K8Li6Be6GeF30 (#143) / r2SCAN+rVV10 / formation energy -3.27 eV per atom
CaZn2 (#194) / r2SCAN / formation energy -0.30 eV per atom; vs experiment: CaZn2 (Imma): formation enthalpy -22.5 kcal/mol (298 K)